First-principles data

When BiSc4Sb2 [#122] is calculated with r²SCAN, the average Bader volume of Sc is 13.4 Å^3, the average Bader volume of Bi is 39.3 Å^3 and the average Bader volume of Sb is 38.2 Å^3.